Simulation summary

Q: What does HSE12 give for the (100) surface of KFeAgF6 (C2) (8.8 Å film)?
A: The valence band maximum below the vacuum level is 9.3 eV.

Task: estimate the GGA-PBEsol result for a (10-10)-oriented Mg<sub>3</sub>N<sub>2</sub> surface (P6<sub>3</sub>/mmc, no. 194) (t<sub>film</sub> = 6.0 Å).
Answer: valence band maximum below the vacuum level 3.4 eV

Task: estimate the HISS result for a (100)-oriented K<sub>2</sub>CuNbSe<sub>4</sub> surface (Fddd, no. 70) (t<sub>film</sub> = 5.7 Å).
Answer: valence band maximum below the vacuum level 4.5 eV

Q: What does r²SCAN give for a (100) film of NiSiSe (thickness ≈ 8 Å)?
A: The valence band maximum below the vacuum level is 4.8 eV.

Task: estimate the r²SCAN+D3(BJ) result for a sheet of AsP3 (Cm) (3 layers) (remark: doubtful).
Answer: valence band maximum below the vacuum level 5.7 eV

Task: estimate the HSE06 result for the (101) surface of Rb2PoCl6 (I4/m) (6.0 Å film).
Answer: valence band maximum below the vacuum level 7.5 eV

Q: What does GGA-PBEsol give for a (11-20)-oriented AlB<sub>3</sub>As<sub>4</sub> surface (R3m, no. 160) (t<sub>film</sub> = 3.5 Å)?
A: The valence band maximum below the vacuum level is 5.5 eV.

Task: estimate the HSE06 result for a (101)-oriented Ti<sub>4</sub>CoBi<sub>2</sub> surface (I4/mcm, no. 140) (t<sub>film</sub> = 4.4 Å).
Answer: valence band maximum below the vacuum level 4.3 eV